Calculations on Ti$_2$TaAl$_3$ (Pmmm) (+2% equibiaxial strain in (100)) with DFT-PBEsol yield a volume of 16.4 Å³ per atom.

Calculations on CaMg$_2$PBi (P3m1) (+1.2% equibiaxial strain in (11-20)) with MACE-MPA-0+D3(BJ) (machine-learned potential) yield a volume of 25.0 Å³ per atom.

Calculations on Mn2SnTiO6 (R3) with SevenNet-l3i5 (machine-learned potential) yield a volume of 11.9 Å³ per atom.

Calculations on LuRu$_3$C (Pm-3m) (-2.4% equibiaxial strain in (110)) with DFT-PBEsol yield a volume of 13.2 Å³ per atom.

Calculations on CuZrWO6 (P42nm) with PET-OMat-S (machine-learned potential) yield a volume of 12.1 Å³ per atom.

With BLYP, we obtain for SrSc2NbO6 (R32) (at 6 GPa) a volume of 12.9 Å³ per atom.

With SevenNet-l3i5 (machine-learned potential), we obtain for TaMoCSi (R3m) a volume of 13.5 Å³ per atom.

With SevenNet-0 (machine-learned potential), we obtain for SrFeCO2 (P4/mmm) (-3% uniaxial strain along [001]) a volume of 11.6 Å³ per atom.